We ran HSE06 on the (101) surface of V6Ga2C (space group I4/mmm) (13.2 Å film) and found that its DOS near E_F (about ±0.2 eV) is 0.394 states/eV per atom.
We ran SOGGA on Al substituting for Sn in Sn2GeTe4 (space group P-1) (1 in 10) (remark: doubtful: it includes the strain energy of another functional's geometry) and found that its energy of substitution is -0.09 eV.
We ran r²SCAN on a Zn_{Al} center (11-fold site) in tetragonal Al₅PtMg (space group P4/mmm, No. 123) (1 in 20) and found that its DOS near E_F (about ±0.4 eV) is 0.314 states/eV per atom.
When the (11-20) surface of BaZnSn (space group P63/mmc) (4.6 Å film) is calculated with HSE06 (remark: doubtful: this k-mesh is coarse for a metal), the CBM depth below vacuum is 2.43 eV.